Calculated properties

hydroxylated m-ZrO2(-111) with 4.5 × 10¹⁴ bridging OH/cm², reaction O-H* + Ru(cymene)(chd) → O-Ru(chd)(cymene·H)* (Ru(cymene)(chd) = (1,3-cyclohexadiene)(p-cymene)ruthenium), supercell area of 1.33 nm² by r2SCAN+rVV10 -> transition-state Bader charge of the reacting O atom -1.27 e, transition-state Bader charge of the reacting H atom 0.18 e, transition-state Bader charge of the reacting Ru atom 0.76 e, transition-state Bader charge of the reacting C atom -0.10 e
amorphous HfO2 with 6.7×10¹⁴ OH/cm², reaction OctPO3H2* → OctPO3H2 at a full inhibitor layer of octylphosphonic acid (bound by OctPO3H2 + OH* → PC8H17O3* + H* + H2O; 5.0 per nm²), supercell area of 1.19 nm² by transition-state theory on rev-vdW-DF2//r2SCAN+rVV10 (remark: r2SCAN+rVV10 missed its lab check on layers' densities and losses; from a constrained structure, not a true saddle; one patch of a glass that a learned potential made; with estimated vibrations) -> activation energy of the forward reaction from the local Arrhenius slope at 250 °C 0.34 eV, log10 of the forward rate constant in s⁻¹ at 250 °C 10.2